Simulation summary

Q: What does r²SCAN+U give for Rb₂Co₂O₅ [Fdd2, No. 43]?
A: The average volume per atom is 18 Å³ per atom.

Task: estimate the r²SCAN+rVV10 result for MgGa₂Te₄ [Pc, No. 7].
Answer: net magnetic moment μ 0.0 Bohr magnetons per atom

Q: What does r²SCAN+U fit to orders, Monte Carlo give for CrGeO4 [I41/a] (transition: Curie)?
A: The Curie temperature from energy mapping is 228 K.

Q: What does r²SCAN give for AgPtF6 [C2/c]?
A: The mass density is 6.28 g/cm^3 and the cohesion energy is 3.20 eV per atom.

Q: What does r²SCAN give for β-beryllium oxide?
A: The shear modulus is 139.9 GPa and the elastic modulus (E) is 344 GPa.
When BeO (P63mc) is measured, the shear modulus is 162 GPa and the Young's modulus is 380 GPa (ceramic, 298 K).

Task: estimate the PBE result for Cs₃GdBr₂Cl₄ [C2/c, No. 15].
Answer: formation energy from the elements -2.1 eV per atom

Q: What does G₀W₀@HSE06 give for CdMnO₂ [C2/m, No. 12] (start: HSE06)?
A: The Eg (G0W0/HSE06) is 1.68 eV, the minimum direct quasiparticle gap within a single spin channel (G_0W_0, HSE06 starting point) is 1.85 eV, the CBM exchange splitting (G0W0, HSE06 starting point) is 0.00 eV and the VBM exchange splitting ΔEex (G₀W₀/HSE06) is 0.00 eV.

Q: What does r²SCAN give for Gd₂Ru₃Ir₂Ga₉ [I4/mmm, No. 139]?
A: The maximum atomic magnetic moment μ_max is 7.09 Bohr magnetons, the net magnetization is 0.73 T, the magnitude of the spin polarisation of the Fermi-level density of states is 56 % and the energy of the lowest non-ferromagnetic order relative to the ferromagnetic state is 2 meV per magnetic atom.

Task: estimate the r²SCAN result for SrMn₄Bi₃Te₂ [P6̄m2, No. 187].
Answer: mass density 7.31 g/cm^3, energy above the lowest-energy combination of other phases 89 meV/atom, cohesion energy 3.07 eV per atom and D(EF) 0.32 per eV per atom

Task: estimate the r²SCAN result for NaPdPtZn₃ [C222₁, No. 20].
Answer: formation energy from the elements -0.4 eV per atom

Q: What does r²SCAN give for AuCd4 [Im-3m]?
A: The formation energy from the elements is 0.0 eV per atom.

Q: What does r²SCAN+rVV10 give for Ni2MnSe3 [P63/mcm]?
A: The net magnetic moment μ is 0.0 Bohr magnetons per atom.

Task: estimate the PBE result for Cr₂Pd₄Ge [I4/mmm, No. 139].
Answer: mass density 9.13 g/cm^3, energy above the lowest-energy combination of other phases 80 meV/atom, cohesion energy 4.02 eV per atom and D(EF) 0.40 per eV per atom

Task: estimate the PBE result for Ti₂VB₂ [P4/mbm, No. 127].
Answer: mass density 5.01 g/cm^3, energy above the lowest-energy combination of other phases 57 meV/atom, cohesion energy 6.32 eV per atom and D(EF) 0.90 per eV per atom

Q: What does HSE06 give for RbBiMgPdO₆ [P312, No. 149]?
A: The calculated band-gap energy is 3.5 eV.

Task: estimate the PBE result for Cs5HoTe4 [P-4m2].
Answer: average volume per atom 61 Å³ per atom

Q: What does PBE give for copper(I) sulfate (Cu₂SO₄) [Fddd, No. 70]?
A: The formation energy from the elements is -0.8 eV per atom.
Measurements on it find a formation enthalpy of -748 kJ/mol (298.15 K).

Q: What does r²SCAN give for Ni₇In₂Si₈O₂₆ [P1, No. 1]?
A: The average volume per atom is 10 Å³ per atom.

Task: estimate the r²SCAN+U result for FeTiGeO₅ [Cc, No. 9].
Answer: maximum atomic magnetic moment μ_max 3.47 Bohr magnetons, net magnetization 0.00 T and energy of the lowest non-ferromagnetic order relative to the ferromagnetic state -5 meV per magnetic atom

Q: What does r²SCAN give for HfNbCr4 [F-43m]?
A: The formation energy from the elements is 0.1 eV per atom.

Task: estimate the r²SCAN+U result for Li2VF4 [Imma].
Answer: formation energy from the elements -3.1 eV per atom

Q: What does r²SCAN give for MgReO4 [C2/m]?
A: The mass density is 7.11 g/cm^3, the energy above the lowest-energy combination of other phases is 10 meV/atom and the cohesion energy is 5.61 eV per atom.

Task: estimate the PBEsol result for U₃Pt₃Ga₈ [Immm, No. 71].
Answer: maximum atomic magnetic moment μ_max 2.33 Bohr magnetons, net magnetization 0.35 T, magnitude of the spin polarisation of the Fermi-level density of states 77 % and energy of the lowest non-ferromagnetic order relative to the ferromagnetic state 15 meV per magnetic atom

Task: estimate the r²SCAN result for U₄Ir₇Si₆ [Im3̄m, No. 229].
Answer: net magnetic moment μ 0.0 Bohr magnetons per atom